Simulation summary

[BEEF-vdW on rev-vdW-DF2 geometries] clean Ag(111), ordered monolayer of the sulfonic acid C4H10O3S (R-SO3H → RSO3* + ½ H2, R = butyl) (remark: this kind of calculation missed its lab check): surface coverage that minimizes the energy per molecule (out of 3.47, 3.97 and 4.63) = 3.97 molecules/nm²
[r2SCAN] (11-25) twin boundary in WC (remark: not checked against measurements): area-normalised excess volume = 0.23 angstrom
[HSE06] oxygen vacancy (V_O) in the vicinity of the HfO2/GaN(0001) interface, 1.9 Å from the N-face GaN (000-1) interface (interface 2) into the amorphous HfO2, bonded to 2 Hf, EF at the GaN VBM, O2-molecule reservoir (remark: one site in one model; not checked against measurements): formation energy, charge state +1 = 2.56 eV, formation energy, charge state 0 = 5.93 eV, formation energy, charge state -1 = 9.39 eV, formation energy, charge state -2 = 13.23 eV
[PBEsol on HSE06 geometries] wurtzite GaN (P63mc), As on N's site next to interstitial F, charge 0, spin 1/2, about Cs symmetry, nucleus: Ga with 4 N at 1.97 to 2.01 Å and 1 F at 2.04 Å, 3.79 Å from the atom with the most spin, mean of 2 alike (remark: this charge is never the stable one): nuclear quadrupole coupling constant (NQCC) of gallium-69 = -5.90 MHz, Voronoi atomic spin population ρ = -0.001 electrons
[r²SCAN+rVV10//rev-vdW-DF2] reaction Ni(tmeda)Cl2(g) + 3/2 [Al(N(CH3)2)3]2(g) → NiAl(s) + 2 Al(N(CH3)2)2Cl(g) + tmeda(g) + 5 CH3NCH2(g) + 5/2 H2(g), tmeda: tetramethylethylenediamine (remark: this method missed its lab check, putting depositions too far uphill): E_elec(products) − E_elec(reactants) = 8.81 eV, free energy change of the reaction at 200 °C, 1 bar of each gas = 1.31 eV, free energy change of the reaction at 300 °C, 1 bar of each gas = -0.03 eV, free energy change of the reaction at 400 °C, 1 bar of each gas = -1.37 eV
[HSE06] near-interface Ga dangling bond backed by three N, SiO2 on the polar faces of GaN, 0.7 Å into the GaN from interface 1, the Ga face, (0001), of GaN against SiO2, total charge 0, reaction: Ga• + HCl → Ga-Cl + H (remark: one path at one site in one model; the released atom ends up bonded, not free; an end point may not be fully relaxed; the climb out of an intermediate well exceeds this barrier; more than one step, with one saddle converged; not checked against measurements): barrier height for the reverse reaction = 0.29 eV
[HSE06] θ-aluminum(III) oxide, Al monovacancy complexed with N incorporated on the O sublattice, charge 0, spin 1, on the Al site with 4 O at a mean 1.77 Å and the O site with 3 Al at a mean 1.83 Å, about Cs symmetry, nucleus: Al with 6 O at 1.84 to 2.02 Å, 2.64 Å from the atom with the most spin, mean of 2 alike (remark: the isotropic part lacks core polarization): principal ²⁷Al hyperfine coupling of smallest magnitude = 19.8 MHz, intermediate-magnitude principal component of A(²⁷Al) = 20.0 MHz, largest-magnitude principal component of A(²⁷Al) = 26.7 MHz
[r²SCAN+rVV10] aniline adsorbed on a free monolayer of MoSe2, coverage 0.66 × 10¹⁴ cm⁻², molecular state: Bader charge on the adsorbate (net, positive for electron loss) = 0.03 e, E_vac(after adsorption) − E_vac(before adsorption) = 0.04 eV
[rev-vdW-DF2] Al(N(CH3)2)(CH3)2 adsorbed on Al-terminated D0₂₃-ZrAl3(110) (remark: this method missed its lab check on binding energies; some starts fell apart, so it may be short-lived): free energy of adsorption with harmonic vibrational contributions at 200 °C and 10 Pa = -0.44 eV, free energy of adsorption with harmonic vibrational contributions at 300 °C and 10 Pa = -0.13 eV, free energy of adsorption with harmonic vibrational contributions at 400 °C and 10 Pa = 0.18 eV
[r2SCAN] amorphous In-Ga-Zn oxide (In:Ga:Zn = 1:1:4), Zn atom (neighbours O at 1.97, 1.98, 1.99 and 2.01 Å; nearest metal Ga at 2.83 Å; 5.25 Å from the defect) at an O vacancy with one H 2.2 Å away (charge 0; as H on metal; the missing O was bonded to 4 Zn; the metals nearest to the vacant site are Zn at 1.5 Å, Zn at 2.3 Å, Zn at 2.9 Å, Zn at 3.1 Å and Zn at 3.2 Å) (remark: a learned potential made the glass; it may ionize in a larger cell; this form is never the stable one in HSE06): s contribution to the local spin moment in the PAW sphere = 0.006 electrons, p component of the local spin magnetization in the PAW sphere = 0.004 electrons, l = 2 spin population in the atom's PAW augmentation sphere = 0.000 electrons
[r²SCAN+rVV10] CO on α-quartz SiO2(10-10) bearing 7.6 vicinal silanols per nm², coverage 0.76 × 10¹⁴ cm⁻², molecular state: surface distortion energy = 0.09 eV, deformation energy of the adsorbate = 0.00 eV, interaction energy of adsorbate and substrate frozen in their adsorbed geometries = -0.29 eV, adsorption energy contribution from nonlocal vdW correlation = -0.10 eV, ΔZPE_ads = 0.03 eV, highest harmonic ν̃ of the adsorbate = 2222 cm⁻¹
[ωB97X-D3(BJ)] gas-phase ligand exchange Ru(acac)2(CO)2 + Al(CH3)2Cl → Ru(acac)Cl(CO)2 + Al(acac)(CH3)2, acac: acetylacetonate: singlet TS entropy with respect to the isolated reactants (step 2 of 2, 298 K, 1 bar) = -218.5 J/(mol K), change in zero-point energy from the free reactants to the transition state of step 2 of 2 on the singlet surface = 6.3 kJ/mol
[r2SCAN] Sc at the Σ11 (332)[1-10] symmetric tilt grain boundary in bcc Mo, one solute atom per 0.93 nm² (remark: not checked against measurements): E_seg^FS (substitutional site in bulk Mo → most stable site on either fracture surface, negative = bound) = -1.55 eV
[PBEsol ΔSCF on r²SCAN geometries] zinc-blende indium monophosphide, O incorporated on the P sublattice complexed with Be incorporated on the In sublattice, charge +2, atom: P with 1 O at 1.61 Å and 3 In at 2.55 to 2.60 Å, 1.6 Å from the defect (remark: such values missed their lab check, which had only other elements; one k-point can split like atoms by about 0.3 eV): P 2p binding energy shift with respect to the pristine bulk = 1.65 eV
[LAK ΔSCF on r²SCAN geometries] amorphous In-Ga-Zn oxide (In:Ga:Zn = 3:1:1), In atom (neighbours O at 2.10, 2.17, 2.18, 2.18 and 2.26 Å; nearest metal In at 3.27 Å), defect-free, quenched sample 8 (remark: not checked against measurements; a learned potential made the glass): In 3d core-level binding energy shift relative to the In average in the defect-free film = 0.45 eV
[r2SCAN] ZB gallium monoarsenide, Cu incorporated on the Ga sublattice complexed with B incorporated on the Ga sublattice, charge -2, Cs symmetry, local vibrational mode: the highest of 3: kinetic energy distribution (KED) fraction for the B atom in the defect = 0.94, modal KE fraction (As neighbour, 2.15 Å from defect B) = 0.04, displacement angle θ relative to ⟨110⟩ (defect B) = 15 deg
[r2SCAN] a-GaZnO (Ga:Zn = 1:1), O atom (bonded to 2 Ga at 1.77 to 1.78 Å), sample 8, generated by quenching, no defect introduced (remark: such values missed their lab check; a learned potential made the glass): oxygen-17 quadrupolar coupling C_Q = -6.27 MHz, asymmetry parameter η of the electric field gradient tensor = 0.41
[r²SCAN on PBEsol geometries] nickel monosilicide (NiSi) (Pnma, orthorhombic), Ti randomly substituted for Ni, Ni-site fraction 24%, overall site fraction 12.0/100 (remark: the lattice partly rebuilt itself on relaxing; a cell changed shape, which a film might not allow): density of states at the Fermi level = 0.42 states/(eV atom)
[HSE06] zircon-type hafnium(IV) silicate, Y incorporated on the Hf sublattice complexed with N incorporated on the O sublattice, lowest-energy configuration for each charge state (remark: the pair may not be bound; the supercell may bias an open shell's anisotropy; not checked against measurements): dΔE_f/dε for (001) in-plane biaxial strain (positive in tension), q = -1, εF = 0 at the VBM = -223 meV/%, dE_f/dε for uniaxial stress ∥ [100] (ε > 0 in tension, q = -1, EF = E_VBM, min. over orientations) = -129 meV/%, max ∂E_form/∂ε for [100] uniaxial stress, tension positive, maximum taken over orientations, charge state q = -1, εF = VBM = -83 meV/%
[RPBE//rev-vdW-DF2] atomic I adsorbed on Ru(0001) precovered with 1.3 cod per nm², 1.59 nm² cell, cod: 1,5-cyclooctadiene (remark: the same calculation in rev-vdW-DF2 missed its lab check on clean surfaces; the clean surface's cell may differ in width): coverage-induced change in adsorption energy from the clean surface (positive if weaker) = 0.13 eV
[RPBE on r²SCAN+rVV10 geometries] NbN(001)/Pca2_1-Hf0.5Zr0.5O2(001)/NbN(001) capacitor under short-circuit boundary conditions, 8-cation-layer ordered-alloy film, NaCl-type NbN coherently strained to it, single domain, atomically abrupt interfaces, cubic fluorite as the polarization reference (remark: not checked against measurements; the electrode is strained by up to 6.6%; the film became distorted at an interface): normal component of the electric field within the film (negative if directed against the polarisation) = -6.1 MV/cm
[r²SCAN molecular dynamics] bare (110)-oriented GaSb surface, recoil ejection of Sb from the surface, single trajectory, topmost Sb bonded to 3 Ga atoms of the slab and given 7.927 eV of kinetic energy along the outward normal, 1.58 nm² supercell, T = 0 K: restoring force F acting on the recoiling Sb atom at 15.53 fs = 2.28 eV/Å, restoring force F acting on the recoiling Sb atom at 32.18 fs = 3.09 eV/Å, restoring force F acting on the recoiling Sb atom at 47.83 fs = 3.10 eV/Å, restoring force F acting on the recoiling Sb atom at 69.57 fs = 2.28 eV/Å, restoring force F acting on the recoiling Sb atom at 95.33 fs = 1.77 eV/Å, restoring force F acting on the recoiling Sb atom at 125.38 fs = 1.06 eV/Å
[r2SCAN] a-InZnO (In:Zn = 5:1), In atom (bonded to 7 O; 3.60 Å from the defect) at an O vacancy (charge 0; the missing O was bonded to 1 In and 2 Zn; nearest metals Zn at 1.6 Å, Zn at 1.6 Å, In at 1.8 Å, In at 3.1 Å and In at 3.6 Å) (remark: not checked against measurements; a learned potential made the glass; with the core hole its sign may differ): initial-state In 1s core-level shift (CLS) from the mean In binding energy in the defect-free film = 0.23 eV, initial-state ΔBE(In 1s) vs. the same atom without the defect = -0.02 eV
[HSE06 on r²SCAN geometries] amorphous indium gallium zinc oxide with an atomic ratio of In:Ga:Zn = 1:1:2, O atom (bonded to 4 Zn; 3.94 Å from the defect) at interstitial H (charge +1; as a hydroxyl; nearest metals Zn at 2.4 Å, In at 2.6 Å, In at 2.7 Å, Zn at 2.9 Å and Zn at 3.0 Å) (remark: such values missed their lab check; a learned potential made the glass): oxygen-17 quadrupolar coupling C_Q = 3.41 MHz
[HISS] Zn_Hf defect near the interface between amorphous HfO2 and the amorphous InGa3Zn2O8 beneath it, z = 2.5 Å into a-HfO2 (z = 0 at interface 2), bonding neighbors: 6 O (remark: one site in one model; a metastable level in HSE06; includes a wider rearrangement of the stack; involves a charge at which the stack's own anions bond to each other; not converged with the cell's size; the same calculation in HSE06 missed its lab check): Et − Ev (+1/0), a-InGa3Zn2O8 = 1.32 eV, Et − Ev (0/-1), a-InGa3Zn2O8 = 2.85 eV
[r²SCAN ΔSCF on r²SCAN+rVV10 geometries] β-Si3N4 (0001) surface without adsorbates, O atom (bonded to C and Ti, and to Si of the surface; one of 2 alike) of intact adsorbed Ti(OiPr)4, θ = 0.67 nm⁻² (remark: not checked against measurements; the surface is metastable, as it has a lower form): O 1s CLS relative to the O bonded to C and Ti in gas-phase titanium(IV) isopropoxide, Ti(OiPr)4 = 2.04 eV, initial-state part of the O 1s shift (relative to O bonded to C and Ti in gaseous Ti(OiPr)4) = 2.84 eV, final-state (screening) part of the O 1s shift (relative to O bonded to C and Ti in gaseous Ti(OiPr)4) = -0.80 eV
[LAK on r²SCAN geometries] germanium-doped GaSb (F-43m) with a dopant concentration of 5.5×10²⁰ atoms/cm³ (3.12% of the antimony replaced), ordered doping with neutral centers, lattice parameters constrained to undoped r2SCAN+rVV10 values, excluding spin-orbit coupling (remark: not checked against measurements): valence band maximum minus Fermi energy for the pristine crystal with an equal number of holes in the rigid-band picture = 0.255 eV, rigid-band density of states at the Fermi level of the undoped host at the same hole concentration = 3.4e+21 per eV per cm³
[ωB97X-D3(BJ)] product adduct in the gas-phase ligand-exchange reaction of Ti(CH3)2I2 with Al(CH3)3 to give Ti(CH3)3I and Al(CH3)2I, calculated as a singlet: r_Ti–I (bond cleaved in the reaction) = 2.86 angstrom, Mayer bond order for the titanium–iodine bond that undergoes cleavage in the reaction = 0.55, r_Al–C (bond cleaved in the reaction) = 4.44 angstrom, Mayer bond order for the aluminum–carbon bond that undergoes cleavage in the reaction = 0.00, separation of the titanium and carbon atoms between which the reaction forms a bond = 2.03 angstrom, MBO of the Ti–C bond that forms in the reaction = 1.19
[HSE06] zinc-blende ZnTe, Pt incorporated on the Zn sublattice (remark: spin-orbit coupling matters here, and is left out; less sure for a partly filled d or f shell): (0/+) thermodynamic transition level above the valence band edge = 0.17 eV, (0/+) thermodynamic transition level below the conduction band edge = 2.15 eV, (-/0) thermodynamic transition level above the valence band edge = 0.97 eV, (-/0) thermodynamic transition level below the conduction band edge = 1.35 eV, (2-/-) thermodynamic transition level above the valence band edge = 1.75 eV, (2-/-) thermodynamic transition level below the conduction band edge = 0.57 eV
[PBEsol] otherwise hydrogen-covered silicon (110) face, band of the bend of SiH bonded to three Si (6 modes per cell) beside the reacting site before the step SiHCl3(g) → SiCl3* + H* (at two bonded surface atoms (bare Si and bare Si)), 1.3 nm² surface cell (remark: not checked against measurements; rough, from few k-points): IR intensity per cell summed over both in-plane directions = 1600 km/mol
[binary-encounter-Bethe (BEB) theory on Hartree-Fock orbitals with an ωB97M-V threshold] gaseous YCl3(py), name: trichloro(pyridine)yttrium (remark: not checked against measurements): total electron impact ionisation cross-section at 100 eV = 23.5 Å², total electron impact ionisation cross-section at 200 eV = 18.6 Å², total electron impact ionisation cross-section at 500 eV = 10.8 Å², total electron impact ionisation cross-section at 1000 eV = 6.56 Å²
[TASK on r²SCAN geometries] GaP (F-43m) at 6.25% Se occupancy of the P site (1.5×10²¹ Se atoms per cm³), periodically repeated neutral dopants, lattice constants fixed at the undoped r2SCAN values, no SOC (remark: not checked against measurements): energy of the L valley above the CBM (undoped) = 0.239 eV, change with doping in the height of the L valley above the conduction band edge = 0.027 eV, energy of the zone-centre electron valley measured from the conduction-band edge, without doping = 0.808 eV, change in Γ-valley energy upon doping, measured from the conduction band edge = -0.079 eV